Calculated properties

## monoclinic HfO2 in P21/c, Mn on Hf's site, charge +1, spin 2, about C1 symmetry, nucleus: Mn with 6 O at 1.84 to 2.07 Å, part of the defect and with the most spin
r²SCAN on HSE06 geometries results
remark: transition-metal guests' couplings missed their lab check; the ground state is unsure; the orbital term is left out, and may be large
A_iso(⁵⁵Mn): -84.0 MHz
⁵⁵Mn dipolar HFC constant (A∥ − A_iso)/2: 2.71 MHz

## monoclinic InGaZnO4 in P2/m, Mn_Ga, Ga and Zn ordered in rows, charge +1, spin 3/2, about Cs symmetry, nucleus: Mn with 5 O at 1.78 to 2.02 Å, part of the defect and with the most spin
r²SCAN on HSE06 geometries results
remark: transition-metal guests' couplings missed their lab check; the orbital term is left out, and may be large
A_iso(⁵⁵Mn): -103 MHz
⁵⁵Mn dipolar HFC constant (A∥ − A_iso)/2: -9.00 MHz